| compound | space group | functional | remark | formation energy [eV/atom] |
|---|---|---|---|---|
| Au$_3$InSn$_4$ | P$\bar{3}$m1 | DFT-PBE | doubtful: it includes the strain energy of another functional's geometry | -0.1 |